TaMo3S4Se4 (Pm), sheet, 1 layer by LDA (remark: doubtful) => electron work function 5.7 eV